Simulation summary

Within r2SCAN, RbSO₂F (No. 11) is found to have a constant-volume specific heat capacity at 298 K of 0.584 J/g·K. Electrons in CsAuSe3 (C2/c) was studied in HSE06 with spin–orbit coupling, where its Seebeck coefficient at 600 K and a carrier concentration of 1e+18 cm⁻³ equals -501 μV K⁻¹, its Seebeck coefficient at 600 K and a carrier concentration of 1e+19 cm⁻³ equals -310 μV K⁻¹, its Seebeck coefficient at 600 K and a carrier concentration of 1e+20 cm⁻³ equals -162 μV K⁻¹ and its Seebeck coefficient at 600 K and a carrier concentration of 1e+21 cm⁻³ equals -88 μV K⁻¹. Within r2SCAN+U, Y3MnO6 (Cmc21) (at 600 K) is found to have a frequency ω at which the normalized cumulative κL reaches 50% of 59 1/cm and a frequency ω at which the normalized cumulative κL reaches 90% of 269 1/cm. Within r2SCAN, Gd₅O₄(SeO₃)₂Br₃ (No. 12) (T = 300 K) is found to have a κ_lat (a axis) of 1.0 W m⁻¹ K⁻¹, a lattice thermal conductivity along the b axis of 1.4 W m⁻¹ K⁻¹ and a κL,c of 0.58 W m⁻¹ K⁻¹.